Simulation summary

Co2BeSi (Fm-3m) was studied in DFT (r2SCAN), where its shear modulus of elasticity equals 137 GPa and its E equals 346 GPa.
Within Eliashberg theory (on r2SCAN's linear response, with PBEsol's spin-orbit correction), La2IrSi (Amm2) is found to have a Sommerfeld coefficient γ (r2SCAN, SOC-corrected where applicable) of 14.83 mJ/(mol K²), an anisotropic Eliashberg Tc (r2SCAN, with any spin-orbit correction) of 4.9 K, an electron-phonon interaction constant λ of 0.97, an isotropic Migdal–Eliashberg critical temperature of 4.8 K, a spread of the SC gap Δ(k) over the FS (r2SCAN, incl. any SOC correction) of 27 % and a clean-limit λL (r2SCAN, SOC-corrected where applicable) of 98 nm.
RbAgCdTe2 (Pnma) was studied in HSE06+D3, where its average volume per atom equals 31.3 A^3/atom.
Within DFT (r2SCAN), La2Sc3O7 (C2/m) is found to have a polarised reflectance contrast ΔR at 633 nm of 8 points, a mean interband contribution to Im ε between 800 and 2500 nm of 4.1, an average 700–1350 nm optical absorption per particle volume for a small spherical nanoparticle in water of 21.2 μm² per μm³ and an average 400–700 nm optical absorption per particle volume for a small spherical nanoparticle in water of 2.9 μm² per μm³.
Ba15SrBi8Al8O48 (R3m) was studied in DFT (r2SCAN) (remark: the magnetic order is undecided), where its highest magnetic moment on any atom equals 0.27 μB, its net magnetization equals 0.02 T, its spin polarization ratio at the Fermi energy (absolute value) equals 94 % and its energy of the lowest non-ferromagnetic order relative to the ferromagnetic state equals 1 meV per magnetic atom.
Within hybrid DFT (HSE06), PZT 75/25 (Cm) is found to have a net magnetization of 0.00 μB per atom.
Measurements on TiO2 (rutile, P42/mnm) find a bulk modulus of 222 GPa (298 K). Within DFT (r2SCAN), titanium(IV) oxide (Fd-3m) is found to have an incompressibility of 99 GPa.
Within Meep, on r2SCAN with the gap of HSE06, calcium indium sulfide (Cccm) (gap: HSE06, wavelength: 193, period: 100, width: 30, height: 150) is found to have a polarization extinction ratio (PER) of the wire grid at 193 nm of 31.8 dB and a WGP transmission T (λ = 193 nm) of 25 %.
Ba2Bi3 (I-43d) was studied in DFT (r2SCAN), where its mean interband contribution to Im ε between 800 and 2500 nm equals 14.0, its average 700–1350 nm optical absorption per particle volume for a small spherical nanoparticle in water equals 9.6 μm² per μm³ and its average 400–700 nm optical absorption per particle volume for a small spherical nanoparticle in water equals 18.6 μm² per μm³.
Within r2SCANh, SrZn2N2 (P-3m1) is found to have a formation energy from the elements of -0.43 eV atom⁻¹.
Within DFT (r2SCAN), a (101)-oriented Fe2CoRh surface (P4/mmm) is found to have a work function φ of 4.43 eV.
Rh2Si (Fm-3m) was studied in DFT (r2SCAN), where its minimum directional plasma frequency equals 7.89 eV, its maximum directional plasma frequency ωp,max equals 7.89 eV, its √⟨v_F²⟩ equals 7.85 10⁵ m/s, its ρλ equals 6.4 10⁻¹⁶ Ω m², its ρλ along the best axis equals 6.4 10⁻¹⁶ Ω m² and its ρλ along the worst axis equals 6.4 10⁻¹⁶ Ω m².
Within r2SCAN, with independent particles, MgHfIr2 (Fm-3m) is found to have an extinction coefficient κ of the film at a wavelength of 365 nm of 1.71 and an optical constant n of the film at a wavelength of 365 nm of 2.60.
Within DFT (r2SCAN), MgCu4Sb2 (P4/mmm) is found to have a calculated electronic band gap of 0.00 eV.
Within r2SCAN+rVV10, CoTaO4 (P21/c) is found to have a formation energy from the elements of -2.32 eV atom⁻¹.
Within DFT (r2SCAN), a (331)-oriented Ba2BiCdO6 surface (Fm-3m) is found to have an E_surf of 0.80 J/m^2.